At the HISS level, ceria (CeO2) (space group Fm-3m) shows a calculated band gap of 4.3 eV. Experimentally, it has a band gap of 3.2 eV (bulk).

According to HSE06+D3(BJ), USeO5 (space group No. 11) has a calculated band gap of 4.1 eV.

According to DFT-PBEsol, the thallium gold iodide TlAuI6 (space group No. 12) has a calculated band gap of 0.7 eV.

At the OFR2 level, the strontium sulfide SrS6 (space group No. 15) shows a calculated band gap of 1.5 eV.

According to HISS+SOC, lanthanum diarsenide (LaAs2) (space group No. 14) has a calculated band gap of 0.6 eV.

At the hybrid DFT (HSE06) level, the (100) surface of Mg3Ge2 (space group P43212) (10.6 Å film) shows a calculated band gap of 0.0 eV.

At the PBEsol+D3(BJ) level, Zn2Si2PSb2As (space group No. 5) shows a calculated band gap of 0.4 eV.

According to MGGAC, CsOsNO3 (010) (space group No. 62) (10.9 Å thick film) has a calculated band gap of 3.4 eV.

According to hybrid DFT (HSE06), the (110) surface of Mn2FeGa (space group Fm-3m) (4.1 Å film) has a calculated band gap of 0.0 eV.

At the BLYP level, the (110) surface of Ir5Rh (space group Amm2) (3.5 Å film) shows a calculated band gap of 0.0 eV.

According to hybrid DFT (HSE06), intermetallic Ti8Al (space group No. 139) has a calculated band gap of 0.0 eV.

At the HSE12s level, the (11-20) surface of SrHSBr (space group P63mc) (11.7 Å film) shows a calculated band gap of 4.8 eV.

At the hybrid DFT (HSE06) level, a (11-20)-oriented surface of magnesium chromium fluoride MgCrF6 (space group No. 149) (12.0 Å thick film) shows a calculated band gap of 0.1 eV.

According to SCAN+rVV10, intermetallic ScPt2In (110) (space group No. 123) (17.0 Å thick film) has a calculated band gap of 0.0 eV.

At the DFT (LDA) level, intermetallic Ni2Cu3Al4In (space group No. 8) shows a calculated band gap of 0.0 eV.

At the BEEF-vdW level, the (110) surface of In2NAs (space group Pmc21) (10.1 Å film) shows a calculated band gap of 0.5 eV.